Computed values

According to r²SCAN+rVV10, a surface Hf atom (bonded to 5 O, and to 2 O of the adsorbate; 0.8 Å below the adsorbate-free surface's top heavy atom) beside reacted Si(OEt)4 (split into C6H15O3Si (on Hf and O) and C2H5O (on Hf)) on bare monoclinic HfO2(001) (coverage 0.95 per nm²) (remark: the surface is metastable, as it has a lower form; other products may be lower) has a min. Hf-O bond distance of 1.97 Å, a longest Hf–O bond length of 2.60 Å, a shortest Hf–O bond length to the adsorbate of 2.03 Å and a maximum Hf–O bond distance to the adsorbate of 2.68 Å.